DFT results

- LaTe3 (Cmcm), sheet, 1 layer: PBE+D3(BJ) (remark: doubtful) density of states within about 0.2 eV of the Fermi level 0.233 states/eV per atom
- lautite (CuAsS), (001) face, film 5.4 angstroms in thickness: LDA density of states within about 0.2 eV of the Fermi level 0.258 states/eV per atom
- ordered Sn₀.₅Ge₀.₅Se₂ (P2/m), 2D sheet, 2 ML: LDA (remark: doubtful) density of states within about 0.2 eV of the Fermi level 0.129 states/eV per atom
- bcc In, (110) face, film 16.2 angstroms in thickness: PBE density of states within about 0.2 eV of the Fermi level 0.555 states/eV per atom